First-principles data

DFT (PBEsol) predicts that cadmium(II) oxide (Fm-3m) (remark: doubtful) has a mean density of states in a window of roughly ±0.2 eV centred on EF of 0.051 states/eV per atom.
MACE-MPA-0 (machine-learned potential) gives TiCrCo4 (F-43m) ((001)-plane biaxial strain: -1.5%) a V/N of 12 Å³ per atom.
MACE-MPA-0 (machine-learned potential) predicts that KSbS2 (C2/c) (+3.38% shear strain between [001] and [010]) has a strain energy per atom of 0.460 meV atom⁻¹ and a τ of 0.144 GPa.
MACE-MPA-0+D3(BJ) (machine-learned potential) gives Mg4ZrTiO8 (C2/m) a V/N of 11 Å³ per atom.